Calculations on cubic Al [#225] with DFT-r2SCAN yield a DOS within ~0.4 eV of E<sub>F</sub> of 0.370 states/eV per atom.

Calculations on hexagonal Co<sub>3</sub>Ti<sub>3</sub>Si<sub>2</sub>Ge [#174] with PET-OMat-S (machine-learned potential) yield a Debye temperature from elastic constants of 525.5 K.

In the lab, TiO2 (rutile, P42/mnm) shows a mean surface energy of 2.2 J/m² (surface enthalpy). Calculations on the rutile TiO<sub>2</sub>(110) surface (9.7 Å thick film) with DFT (LDA) yield a surface formation energy of 1.07 J m⁻².

Calculations on the orthorhombic ZnMg<sub>2</sub>O<sub>3</sub>(001) surface [#71] (18.1 Å thick film) with SevenNet-0+D3(BJ) (machine-learned potential) yield a surface formation energy of 2.49 J m⁻².

Calculations on monoclinic SnCu<sub>2</sub>Ag [#11] with DFT (LDA) yield a DOS within ~0.4 eV of E<sub>F</sub> of 0.242 states/eV per atom.

With DFT-PBEsol, we obtain for monoclinic SiGe<sub>5</sub> [#4] an average distance from Si to its 4 nearest neighbors of 2.434 Å.

With DFT-PBEsol, we obtain for the monoclinic Hf<sub>3</sub>S<sub>4</sub>(001) surface [#12] (16.9 Å thick film) a surface formation energy of 0.55 J m⁻².

With PBE+D3, we obtain for In2GaAl2As5 [Cm] a volume per atom of 25.7 Å3/atom.